Simulation summary

Calculations on Mg2S5TeZn4 in P3, no. 143 with DFT-PBEsol yield a hole effective mass (harmonic mean over directions) of 0.430 mₑ. With DFT-HSE06, we obtain for Ag3Cd2O6P in C2/m, no. 12 (remark: doubtful) a hole effective mass (harmonic mean over directions) of 1.936 mₑ.